Q: What does PBEsol give for NbMo2CrN4 (space group P3m1) (P3m1 order with 4% unlike pairs)?
A: The computed VBM–CBM gap is 0.00 eV.